With DFT (r2SCAN), we obtain for Au2Ca (Imma) an energy below which phonons contribute half of the electrical resistivity at 77 K of 5.3 meV.

With DFT (r2SCAN), we obtain for VScCa2O6 (P2_1/c) a Ca RMS displacement per axis at 0 K of 0.050 Å, a Sc RMS displacement per axis at 0 K of 0.041 Å, a V RMS displacement per axis at 0 K of 0.040 Å and an O RMS displacement per axis at 0 K of 0.057 Å.

With r2SCAN + spin-orbit coupling, we obtain for holes in normal spinel magnesium orthotitanate a Seebeck coefficient α for a doping density of 1e+18/cm³ at room temperature of 814 μV/K, a Seebeck coefficient α for a doping density of 1e+19/cm³ at room temperature of 616 μV/K, a Seebeck coefficient α for a doping density of 1e+20/cm³ at room temperature of 418 μV/K and a Seebeck coefficient α for a doping density of 1e+21/cm³ at room temperature of 224 μV/K.

Calculations on SrMgVP2O8 (P-1) with r2SCAN+U yield a Sr RMS displacement per axis at 0 K of 0.042 Å, a Mg RMS displacement per axis at 0 K of 0.054 Å, a V RMS displacement per axis at 0 K of 0.040 Å, a P RMS displacement per axis at 0 K of 0.040 Å and an O RMS displacement per axis at 0 K of 0.057 Å.

Calculations on MgBa2Se3 (Pnma) (temperature: 300 K) with r2SCAN+rVV10 yield a median group velocity of heat-carrying phonons along the direction of highest thermal conductivity of 1.3 km/s and a κ-weighted median phonon lifetime for transport along the most conductive direction of 9.8 ps.

With DFT (r2SCAN), we obtain for AgAsS2 (R-3) a fixed-lattice el-ph contribution to dE_g/dT at room temperature of -0.75 meV/K, an explicit (electron-phonon) part of the zero-point shift of Eg of -165 meV and a fixed-lattice el-ph ΔEg(300 K) including ZPR of -323 meV.

With r2SCAN + spin-orbit coupling, we obtain for holes in chalcopyrite AlInAs2 a Seebeck coefficient α for a doping density of 1e+18/cm³ at room temperature of 472 μV/K, a Seebeck coefficient α for a doping density of 1e+19/cm³ at room temperature of 280 μV/K, a Seebeck coefficient α for a doping density of 1e+20/cm³ at room temperature of 121 μV/K and a Seebeck coefficient α for a doping density of 1e+21/cm³ at room temperature of 48 μV/K.

With r2SCAN + spin-orbit coupling, we obtain for holes in Sr2Pb (Pnma) (remark: The undoped crystal's own electrons and holes change the coefficient by 10 μV/K or more up to 10¹⁹ per cm³ at 600 K and up to 10²⁰ at 900 K, and the second set's often at heavier doping and lower temperature too. Those values, of which some even have their sign reversed, hang on the gap, and on giving electrons and holes the same relaxation time. r2SCAN usually makes a gap too narrow. HSE06 gives these bands a gap of 0.12 eV) a Seebeck coefficient α for a doping density of 1e+18/cm³ at 900 K of -183 μV/K, a Seebeck coefficient α for a doping density of 1e+19/cm³ at 900 K of -76 μV/K, a Seebeck coefficient α for a doping density of 1e+20/cm³ at 900 K of 204 μV/K and a Seebeck coefficient α for a doping density of 1e+21/cm³ at 900 K of 90 μV/K.

Calculations on electrons in Cu2ZnSiSe2S2 (Fmm2) with r2SCAN + spin-orbit coupling yield a Seebeck coefficient α for a doping density of 1e+18/cm³ at room temperature of -285 μV/K, a Seebeck coefficient α for a doping density of 1e+19/cm³ at room temperature of -116 μV/K and a Seebeck coefficient α for a doping density of 1e+20/cm³ at room temperature of -46 μV/K.

When Ce(CO3)F (P-62c) is measured, the refractive index is 1.717 (bastnaesite). With r2SCAN+U and HSE06, we obtain for bastnaesite cerium fluorocarbonate an ε∞ of 3.09, an ionic part of the relative permittivity of 8.97, an index of refraction (n) of 1.76, a birefringence Δn of 0.100, a sub-bandgap reflectance of 0.076 and a high-frequency polarizability α∞ of 7.01 Å³ per formula unit.

With DFT (r2SCAN), we obtain for TcO2 (P21/c) (remark: without LO-TO splitting) a top zone-centre optical mode of 776 cm^-1.

With DFT (r2SCAN), we obtain for Ba2Ag2ZnO2Se2 (I4/mmm) (remark: has imaginary modes; without LO-TO splitting) a top zone-centre optical mode of 377 cm^-1.